Simulation summary

Q: What does SOGGA give for orthorhombic CaBi2O4(010) in Fdd2 (14.9 Å film)?
A: The IP is 4.6 eV.

Task: estimate the r2SCAN result for Ni substituting for Co in RuCo2CuAl4 in C2/m (1 in 8).
Answer: energy of substitution -0.2 eV